DFT results

According to PET-MAD-S 1.6+D3(BJ) (machine-learned potential), HfSnS₄ [P2/m] has a formation energy of -1.21 eV/atom.

At the rVV10 level, ScB₂N₃ [R32] shows a formation energy of -0.92 eV/atom.

At the DFT-PBE level, B-β CsSnI₃ shows a formation energy of -1.09 eV/atom.

According to revPBE, CrTaC₂ [P4/mmm] has a formation energy of -0.27 eV/atom.

At the BLYP level, RuPtGeSi [P2₁] shows a formation energy of -0.13 eV/atom.

At the DFT-PBE level, Zr₅Al₂C₃ [R-3m] shows a formation energy of -0.78 eV/atom.

According to PBE+D3(BJ), CuScF₂I₂ [P4mm] has a formation energy of -2.03 eV/atom.

At the DFT-PBE level, ordered In₀.₅Ga₀.₅As₀.₅Sb₀.₅ [Pm] shows a formation energy of -0.17 eV/atom.

According to PET-MAD-S 1.6 (machine-learned potential), Zr₂NbMo₂C₅ [I4/mmm] has a formation energy of -0.49 eV/atom.

According to PET-OMAD-S (machine-learned potential), ZrPdSe4 [P2/m] (remark: doubtful: it includes the strain energy of another functional's geometry) has a formation energy of -0.73 eV/atom.

At the DFT-PBE level, Zn₃WS₆ [Fm-3m] shows a formation energy of 0.25 eV/atom.

At the DFT (LDA) level, LiInI4 [P-3m1] shows a formation energy of -1.06 eV/atom.

According to DFT (LDA), ordered Si₂.₅Ge₀.₅C₂ [P3m1] (remark: doubtful: it includes the strain energy of another functional's geometry) has a formation energy of 0.01 eV/atom.

According to DFT-PBE, LiBa₃Ru₂O₉ [P6₃/mmc] (remark: not the ground state) has a formation energy of -1.92 eV/atom.

According to DFT (r2SCAN), P2TeO8 [C2/m] (remark: doubtful: it includes the strain energy of another functional's geometry) has a formation energy of -1.67 eV/atom.

At the PET-MAD-S 1.6+D3(BJ) (machine-learned potential) level, ordered LuSc₀.₅In₀.₅N₂ [R3m] shows a formation energy of -1.68 eV/atom.

At the optB88-vdW level, In5P2As3 [R3m] (remark: doubtful: it includes the strain energy of another functional's geometry) shows a formation energy of -0.20 eV/atom.

At the AM05 level, LiAu₇O₄ [C2/m] (remark: doubtful: it includes the strain energy of another functional's geometry) shows a formation energy of -0.08 eV/atom.

At the DFT (r2SCAN) level, Ti₂NiAl₃ [Pmm2] (remark: doubtful: it includes the strain energy of another functional's geometry) shows a formation energy of -0.45 eV/atom.

According to DFT (LDA), GeZnO₂ [Pmma] has a formation energy of -1.17 eV/atom.

According to PET-MAD-S 1.6 (machine-learned potential), ordered Sc₀.₅Ga₀.₃₇₅Al₀.₁₂₅N [P-4] has a formation energy of -1.35 eV/atom.

At the DFT (r2SCAN) level, TaMoS₂Se₂ [P-6m2] (remark: doubtful: it includes the strain energy of another functional's geometry) shows a formation energy of -0.88 eV/atom.

At the DFT-PBEsol level, ordered KTa₀.₅Nb₀.₅O₃ [P4mm] shows a formation energy of -2.67 eV/atom.

According to DFT-PBE, Zr2TiTaSi8 [P2] (remark: doubtful: it includes the strain energy of another functional's geometry) has a formation energy of -0.53 eV/atom.